Simulation summary

| Crystal | Space group | Case | Theory | Remark | Substitution energy [eV] |
|---|---|---|---|---|---|
| potassium silver copper telluride (K2AgCuTe2) | P-6m2 | K-site Ba (Ba(K)), 1-in-8 replacement | AM05 | doubtful: it includes the strain energy of another functional's geometry | -0.33 |
| Sc-Ni-Ga compound Sc3Ni2Ga | P4/mmm | Ni-site Co (Co(Ni)), 1-in-8 replacement | DFT-PBEsol | - | 0.28 |
| epsilon-FeSi | P213 | Ni substituting for Si, 1 in 16 | optPBE-vdW | doubtful | 1.78 |
| ordered Ta0.5Nb0.5Mo3 | P4/mmm | Nb-site Cr (Cr(Nb)), 1-in-4 replacement | mBEEF | doubtful: it includes the strain energy of another functional's geometry | 1.02 |
| Hf3Ir5B2 | P4/mbm | Fe substituting for Ir (4-fold site), 1 in 20 | DFT (r2SCAN) | doubtful | 0.65 |
| Mg-Au-Cu compound Mg4AuCu | I422 | Cu-site Ag (Ag(Cu)), 1-in-4 replacement | DFT (LDA) | doubtful: it includes the strain energy of another functional's geometry | -0.20 |
| Ta2TiSi3C6 | P3m1 | C-site N (N(C)) (site 5 of 6), 1-in-18 replacement | DFT-PBEsol | - | -1.92 |
| Ti-Ta-Co-Cu compound TiTaCo3Cu | R3m | Ti-site Zr (Zr(Ti)), 1-in-4 replacement | hybrid DFT (HSE06) | doubtful: the cells may differ in a second way, such as a distortion that only some of them made, so their differences needn't come from the stated change | -0.07 |
| PdCoO2 delafossite | - | Pd-site Nb (Nb(Pd)), 1-in-7 replacement | TM | doubtful: it includes the strain energy of another functional's geometry | -1.55 |
| BiSb3S6 | P2_1/m | Sb-site Ge (Ge(Sb)) (site 1 of 3), 1-in-12 replacement | BEEF-vdW | doubtful: it includes the strain energy of another functional's geometry | 0.61 |
| Sr-Pt-Pd-Ga compound Sr2PtPd3Ga4 | P-4m2 | Ga-site Si (Si(Ga)) (site 1 of 3), 1-in-16 replacement | hybrid DFT (HSE06) | - | 0.19 |
| Sr-Ca-Zn compound SrCa2Zn2 | C2/m | Sr-site La (La(Sr)), 1-in-5 replacement | hybrid DFT (HSE06) | - | 0.25 |
| NaLaTl2I6 | R3 | Cd substituting for Na, 1 in 4 | DFT (r2SCAN) | doubtful: a missing or small moment may come from starting with too little spin, or none | 2.87 |
| Cu5Si2S7 | P1 | Cd substituting for Cu (site 3 of 3), 1 in 10 | DFT-PBEsol | - | -0.34 |
| AlB2-type PuB2 | P6/mmm | N substituting for B, 1 in 24 | DFT (r2SCAN) | not the ground state; doubtful: it includes the strain energy of another functional's geometry | -0.13 |
| antifluorite Mg2C | - | Mg-site Pd (Pd(Mg)), 1-in-32 replacement | MACE-MPA-0 (machine-learned potential) | - | 0.92 |